First-principles data

At the PBE level, zinc-blende ZnS (space group F-43m) (-2% biaxial strain in the (111) plane) shows an energy relative to the unstrained cell of 8.071 meV/atom and a mean in-plane stress, positive in tension of -3.119 GPa.
At the MACE-MPA-0 (machine-learned potential) level, a 2D sheet of NbMoSe2Te2 (biaxial strain ε_∥ = +1.5%) shows an energy relative to the unstrained cell of 3.741 meV/atom and a mean in-plane stress, positive in tension of 1.065 N/m.
At the Stillinger-Weber (force field) level, a sheet of WTe2 (-1.5% uniaxial strain along a shortest lattice vector) shows an energy relative to the unstrained cell of 2.207 meV/atom and a uniaxial stress, positive in tension of -1.287 N/m.
According to MEAM (force field), CrFe2 (space group Fmmm) (under biaxial strain of +1% in the (001) plane) has an energy relative to the unstrained cell of 2.521 meV/atom and a mean in-plane stress, positive in tension of 3.350 GPa.
According to PET-OMAD-S (machine-learned potential), Pd5IrGeSi2 (space group Amm2) (under biaxial strain of +3% in the (010) plane) has an energy relative to the unstrained cell of 11.40 meV/atom and a mean in-plane stress, positive in tension of 4.376 GPa.
At the LDA level, a 2D sheet of SnGeSb4Te8 (biaxial strain ε_∥ = +4%) shows an energy relative to the unstrained cell of 23.88 meV/atom and a mean in-plane stress, positive in tension of 3.921 N/m.
At the PET-OMAD-S (machine-learned potential) level, Cd6SSe2Te3 (space group Cm) (under biaxial strain of -2.25% in the (001) plane) shows an energy relative to the unstrained cell of 5.493 meV/atom and a mean in-plane stress, positive in tension of -1.298 GPa.
At the LDA level, disilicon dinitride oxide (space group Cmc21) (uniaxial strain ε = -2% along [100]) shows an energy relative to the unstrained cell of 4.153 meV/atom and a uniaxial stress, positive in tension of -5.376 GPa.